Simulation summary

surface reaction SiI3OH_ads → SiI3_ads + OH_ads on Mo5Si3(110), Si termination | optB88-vdW//rev-vdW-DF2 (remark: the same calculation in rev-vdW-DF2 missed its lab check; an adsorbed state has a lower form, perhaps behind a barrier; the path may rise further; only an estimate, as no saddle converged) | barrier height from the adsorbed reactant to the transition state 0.19 eV
alpha-quartz SiO2, S-Mg pair (S_O–Mg_Si), -1 charge state, S = 1/2, symmetry close to C1 | PBEsol on HSE06 geometries | N↑ − N↓ summed over all Mg atoms 0.00 electrons | N↑ − N↓ summed over all O atoms 0.29 electrons | N↑ − N↓ summed over all S atoms 0.69 electrons | N↑ − N↓ summed over all Si atoms 0.03 electrons
unsaturated bond on a Si atom bonded to three O atoms, close to the interface of SiO2 on Si(001), 3.1 Å into the amorphous SiO2 from interface 1, total charge 0, reaction: Si• + HCl → Si-Cl + H | LC-ωPBE (remark: one path at one site in one model; not checked against measurements) | formation energy of the initial state from the neutral dangling bond and gas-phase HCl -0.03 eV | apparent activation energy relative to the separated neutral dangling bond and gas-phase HCl 0.69 eV | final-state energy, EFS, with the bare neutral dangling bond and HCl in the gas phase as the energy zero -0.40 eV | total-energy change from separated reactants to separated products -0.47 eV
the reaction WCl5(g) + 5/4 N2H4(g) → W(s) + 5/4 N2(g) + 5 HCl(g) | ωB97M-V with measured sublimation enthalpies (remark: this method missed its lab check) | enthalpy change of the reaction at 298 K -1.22 eV
bilayer of GaSe-type GaInS2 (S-Ga-In-S from the bottom) on SnSe2 with its upper layer shifted 7/12 of the cell's long diagonal from AbC CbbC stacking, stacking letters from the bottom up, uppercase anions and lowercase cations, common strained lattice, AbC AccA at a shift of 1/3 | r2SCAN+rVV10 (remark: not checked against measurements) | energy relative to AbC AccA stacking 10.55 meV per unit cell | interlayer distance between facing atomic planes 3.236 Å | electrostatic potential jump from the vacuum below to the vacuum above -344.7 mV
zinc blende SiGe, Cu in an interstitial position (Cu_i), ordered-alloy cell, N↑ − N↓ equivalent to 0 μB with defect charge +1 and 1 μB with defect charge 0 | HISS | mass-weighted atomic displacement between the relaxed +1 and 0 charge states 0.36 amu^½ Å | max. atomic displacement, +1/0 0.02 Å
ScF3(100) surface at a six-coordinate site, reaction Sc* + 3 F* + 3 CH3OH(g) → Sc vacancy + Sc(OCH3)3(g) + 3 HF(g) at a top Sc atom (originally bonded to 6 F), surface area of 1.62 nm² per cell | rev-vdW-DF2//r2SCAN+rVV10 (remark: r2SCAN+rVV10 missed its lab check on which materials etch; includes a rearrangement of the surface; the vacancy's form may be peculiar to r2SCAN+rVV10) | overall reaction energy, normalised to the number of atoms removed 5.88 eV
α-GaN, Si-Mn pair (Si_Ga–Mn_Ga), charge +1, spin 2, about Cs symmetry, nucleus: Si with 4 N at 1.75 to 1.79 Å, part of the defect, 3.2 Å from the atom with the most spin | r2SCAN on HSE06 geometries (remark: the isotropic part lacks core polarization) | isotropic hyperfine interaction with the ²⁹Si nucleus -3.37 MHz | axial spin-dipolar term b of the ²⁹Si A-tensor (A∥ = a_iso + 2b) -0.44 MHz
wurtzite BeO (P63mc), interstitial Cr, in the lowest form on its migration path | PBEsol (remark: not checked against measurements) | Ω_rel at q = 0 20.4 Å^3
As1 B1 (F-43m), substitutional In on the B site at the As-core 30° Shockley partial, Burgers vector 1/6⟨112⟩, line along ⟨110⟩, glide plane (111), core structure: glide set, with its core atoms paired along the line, one defect per 13.5 Å of line | r²SCAN (remark: this method missed its lab check in Si; the clean dislocation would itself be charged) | Eb to the dislocation (q = 0, Eb > 0 attractive) 1.28 eV
interstitial hydrogen close to the interface between pseudomorphic Al0.5Ga0.5N and GaN(0001), 2.7 Å from interface 1 on the GaN side, Ga-polar GaN(0001)/Al0.5Ga0.5N, bound to 1 N in the +1 charge state and 3 Ga in the -1 state | HSE06 (remark: one site in one model; a metastable level; this method missed its lab check) | vertical CTL from q = 0 to q = -1 with respect to the GaN VBM 3.08 eV | lattice relaxation energy following the vertical 0 → -1 transition 1.06 eV | vertical CTL from q = -1 to q = 0 with respect to the GaN VBM 1.14 eV | lattice relaxation energy following the vertical -1 → 0 transition 0.88 eV | ΔQ between the relaxed geometries of charge states 0 and -1 2.2 amu^½ Å
zinc blende GaP (F-43m), substitutional Pb on the Ga site (Pb_Ga) | r²SCAN (remark: this charge state isn't settled) | Bader charge on Pb for defect charge state q = +1 0.75 e | Bader charge on Pb for defect charge state q = -1 0.63 e
aqueous [TeO2(H3SiO4)(OH)3]²⁻, octahedral, singlet, ligand bound by 1 O, protonated at O ×3; ligand, in any protonation state: silicate | B3LYP-D4/C-PCM with no outer waters | r(Te–O_lig) 2.064 Å | shortest Te–O_oxo bond distance 1.889 Å | longest Te–oxo bond length 1.895 Å | shortest tellurium–hydroxide bond length 2.012 Å | max. tellurium–hydroxide bond length r(Te–OH) 2.035 Å
(0001) face of beta-Si3N4 carrying 6.0 NH2 sites and 6.0 NH sites per nm², band of the symmetric N-H stretch of weakly hydrogen-bonded NH2 bonded to Si (3 modes per cell) at the reacting site before the step N-H* + Ru(EtCp)(dmpd) → N-Ru(EtCp)* + Hdmpd (dmpd = 2,4-dimethylpentadienyl), in-plane cell area of 1.5 nm² | r2SCAN+rVV10 (remark: not checked against measurements) | IIR per cell (E ⊥ surface) 0.0 km/mol
MeOH adsorbed on bare anatase TiO2(001), coverage 0.78 per nm², reacted: split into CH3O (on Ti) and H (on O), 1 O-H bond opened | ωB97M-V//r2SCAN+rVV10 (remark: the real surface's reconstruction is left out; the surface is metastable, as it has a lower form; other products may be lower) | adsorption energy of the reacted state relative to the gas-phase molecule (negative if exothermic) -2.24 eV
Mo (Im-3m), ordered substitutional alloy with Ga occupying 1/16 of the Mo sites, Mo15Ga cell in Pm-3m, no net charge | RPBE | mean lattice parameter ⟨a⟩ (host-cell basis) 3.173 Å
homogeneous gas reaction Ta(CH3O)5 + CH3 → Ta(CH3O)4(HCHO) + CH4 (abstraction route) | PW6B95-D3(BJ)//ωB97X-D3(BJ) (remark: the same calculation in ωB97M-V missed its lab check on activation energies) | enthalpic barrier at 298 K from infinitely separated reactants along the doublet reaction path 26.6 kJ mol⁻¹
polar orthorhombic (Pca21) ZrO2 with uncompensated vacancies on 3.12% of the O sites, clamped to the polar phase's (111) plane at 0% biaxial strain, in its own lowest orientation, Zr32O62 cell | r2SCAN+rVV10 | Bader charge of Zr (average) 2.61 e | Bader charge of O (average) -1.35 e
amorphous In-Ga oxide (In:Ga = 1:2), O atom (bonded to 3 In and 1 Ga; 2.53 Å from the defect) at an O vacancy holding one H (charge +1; as H on metal; the missing O was bonded to 1 In and 2 Ga; nearest metals Ga at 1.7 Å, In at 2.2 Å, Ga at 2.4 Å, In at 3.2 Å and Ga at 3.6 Å) | r²SCAN (remark: not checked against measurements; a learned potential made the glass; without the cell's charged background, about 0.2 eV higher per unit of positive charge; with the core hole its sign may differ) | initial-state contribution to the O 1s binding energy shift from the average over O atoms in the defect-free film 0.13 eV | O 1s binding energy shift without final-state effects, relative to the same atom in the absence of the defect 0.10 eV
amorphous In-Ga-Zn oxide (In:Ga:Zn = 1:3:6), O atom (bonded to 1 In, 1 Ga and 2 Zn; 3.69 Å from the defect) at interstitial H (charge +1; as a hydroxyl; nearest metals Ga at 2.4 Å, Ga at 2.5 Å, Zn at 2.6 Å, Zn at 2.7 Å and Ga at 2.9 Å) | r²SCAN (remark: not checked against measurements; a learned potential made the glass; without the cell's charged background, about 0.2 eV higher per unit of positive charge; with the core hole its sign may differ) | initial-state contribution to the O 1s binding energy shift from the average over O atoms in the defect-free film -0.18 eV | O 1s binding energy shift without final-state effects, relative to the same atom in the absence of the defect -0.03 eV
polar o-phase (Pca21) ZrO2 (001) film with 6 layers of metal ions and vacuum on both sides, P along c, 1×2 supercell, 2 × (OH⁻ on the P+ face, H⁺ on the P− face), 1 Y_Zr and 1 H_i per 53 Å² cell, dopants in the surface cation layer of the P− face | one-shot HSE06 on r2SCAN+rVV10 orbitals and geometries (remark: not checked against measurements) | Y substitution energy, bixbyite Y2O3 and H2O in, monoclinic ZrO2 out -1.382 eV per Y
rutile GeO2 (P4_2/mnm), vacancy-Si pair (V_O–Si_Ge), charge +1, spin 1/2, about C2v symmetry, nucleus: Ge with 5 O at 1.83 to 1.90 Å, with the most spin, mean of 2 alike | DD-PBE0 on HSE06 geometries (remark: this charge is never the stable one) | e²qQ/h of ⁷³Ge 18.4 MHz | ∫(ρ↑ − ρ↓) dV over the atom's Voronoi cell 0.234 electrons
HCOOH(ads) → HCOO(ads) + H(ads) on Ir(111) at a CO precoverage of 3.9 nm⁻², in-plane cell area 1.03 nm² | RPBE//rev-vdW-DF2 (remark: any barrier to entering the layer is left out) | apparent activation energy relative to the gas-phase reactant 0.74 eV
fluorine interstitial (F_i) in amorphous In2O3, site where it relaxes to a fluoride ion in the -1 charge state, d(F–In) = 2.21, 2.22, 2.44 Å, EF = EC, μ_F = ½E(F2) | r²SCAN (remark: a learned potential made the glass; not checked against measurements; one site in one model) | energy required to form the defect in charge state -1 -2.93 eV
amorphous ternary oxide containing gallium and zinc in a mole ratio of 1 to 2, Ga atom (bonded to 4 O; 3.64 Å from the defect) at interstitial H (charge +1; as a hydroxyl; nearest metals Zn at 2.5 Å, Ga at 2.5 Å, Zn at 2.6 Å, Zn at 2.9 Å and Zn at 3.1 Å) | LAK on r2SCAN geometries (remark: such values missed their lab check; a learned potential made the glass) | gallium-71 quadrupolar coupling C_Q -9.4 MHz
excess oxygen atom in a-Ru46W28N26, one simulated sample, most stable site, local environment of W at 1.95, 2.11 and 2.15 Å, neglecting zero-point motion | r²SCAN (remark: not checked against measurements; a site's energy may be too low, if the glass itself settled; a most stable site has a host atom moved to another place, and a lower one may have been missed; a learned potential made the glass) | solution energy E_sol at the lowest-energy site (per atom, referenced to triplet O2 gas) -2.58 eV
gas-phase conversion of Ta(CH3O)2Cl3 to Ta(CH3O)3Cl2 via protonolysis by CH3OH with release of HCl | transition-state theory with Eckart tunneling on PW6B95-D3(BJ)//ωB97X-D3(BJ) (remark: the same calculation in ωB97M-V missed its lab check on rates; overstated, as the saddle lies below the reactants) | common logarithm of the high-pressure limiting rate coefficient in cm³ molecule⁻¹ s⁻¹ at 100 °C -14.5 | common logarithm of the high-pressure limiting rate coefficient in cm³ molecule⁻¹ s⁻¹ at 200 °C -14.5 | common logarithm of the high-pressure limiting rate coefficient in cm³ molecule⁻¹ s⁻¹ at 300 °C -14.4 | common logarithm of the high-pressure limiting rate coefficient in cm³ molecule⁻¹ s⁻¹ at 400 °C -14.3
amorphous ternary oxide containing gallium and zinc in a mole ratio of 1 to 1, Ga atom (bonded to 4 O; 2.58 Å from the defect) at interstitial H (charge +1; as a hydroxyl; nearest metals Zn at 2.5 Å, Ga at 2.5 Å, Ga at 2.5 Å, Ga at 2.6 Å and Zn at 2.8 Å) | HSE06 on r2SCAN geometries (remark: such values missed their lab check; a learned potential made the glass; includes a lasting rearrangement of the glass) | gallium-71 quadrupolar coupling C_Q 9.4 MHz
chlorinated monoclinic HfO2(-111), with 9.2 Cl per nm², reaction Hf* + 4 Cl* + 2 SMe2(g) → Hf vacancy + HfCl4(SMe2)2(g) at a top Hf atom (originally bonded to 4 O and 3 Cl), 1.31 nm² cell | ωB97M-V//r2SCAN+rVV10 (remark: not checked against measurements; includes the strain of a crowded layer; may include a rearrangement of the surface) | overall reaction energy, normalised to the number of atoms removed 0.08 eV
reaction Ni(acac)2* → Ni(CH3C(O)CHC(CH2)O)(acac)* + H* on Ni/Si-terminated NiSi(111) precovered with 5.2 Cl per nm², 1.54 nm² cell, acac: acetylacetonate | RPBE//rev-vdW-DF2 (remark: the layer rearranges into a higher form than its reference, and a lower one may exist; the search may have missed a lower arrangement of the layer; the reactant is unbound in this method, so this means little) | barrier height from the adsorbed reactant to the transition state 1.44 eV
Ge–O bond cleavage of the Ge(GeH3)(OH)2–OGeH3 cluster (native GeOx model) by HF2⁻ in water, 3 additional explicit H₂O, etchant at 1 mol L⁻¹, associative reaction path | r2SCAN-D4/SMD//B3LYP-D4 (remark: this method missed its lab check) | Gibbs free energy of the reactant complex relative to the separated reactants at 25 °C 6.2 kJ mol⁻¹ | G(TS1) − G(separated reactants) for Ge–F formation at 25 °C 34.2 kJ mol⁻¹ | Gibbs free energy change for forming the intermediate adduct from the separated reactants at 25 °C 24.6 kJ mol⁻¹ | Gibbs energy of the Ge–O cleavage/H-transfer transition state TS2 at 25 °C relative to the reactants at infinite separation 33.9 kJ mol⁻¹ | product-complex free energy at 25 °C, referenced to the free reactants 17.5 kJ mol⁻¹
Cu (Fm-3m), in shear on (111) along [1-10], other stresses relaxed | r²SCAN | smallest copper–copper separation at maximum stress between atoms that were neighbours at zero strain 2.46 Å | length of the longest original Cu–Cu bond at the stress maximum 2.67 Å